α-cristobalite SiO2(101) with 2.4 OSiMe3 and 2.4 OH per nm², etch step (*O)Si(CH3)3 + HCl(g) → *OH + SiCl(CH3)3(g) (HCl breaking the last Si-O back bond), 1.63 nm² cell by ωB97M-V//r2SCAN+rVV10 (remark: r2SCAN+rVV10 missed its lab check on barriers) → energy barrier from the adsorbed state 1.78 eV, transition-state energy relative to the separated reactants 1.33 eV, energy barrier of the back reaction from the adsorbed products 1.74 eV